Simulation summary

| crystal | case | functional | remark | mean ¹H Fermi contact hyperfine coupling across 13 sites [MHz] | A$_{iso}$(¹H) (min. of 13 sites) [MHz] | maximum isotropic ¹H hyperfine coupling constant over 13 sites [MHz] | 1σ(A$_{iso}$) for ¹H over 13 sites [MHz] | isotropic ¹H hyperfine coupling (mean over the 3 sites where it's bonded to 1 Ga and 1 Zn) [MHz] | isotropic ¹H hyperfine coupling (mean over the 3 sites where it's bonded to 1 Zn) [MHz] |
|---|---|---|---|---|---|---|---|---|---|
| non-crystalline InGaZnO$_4$ formed by cooling at 3 kelvin per picosecond | H that isn't a hydroxyl's at interstitial H (charge 0; with a neutral H atom or a hole on O) | r²SCAN | a learned potential made the glass; such forms are almost never the stable ones; most sites ionize in HSE06 | 899 | 674 | 1157 | 153 | 887 | 984 |